First-principles data

| formula | symmetry | system | method | remark | (0/2−) CTL above the VBM [eV] | (0/2−) CTL below the CBM [eV] |
|---|---|---|---|---|---|---|
| alpha-V2O5 | Pmmn | interstitial O | DD-RSH-CAM | further charges may be stable | 3.56 | 0.92 |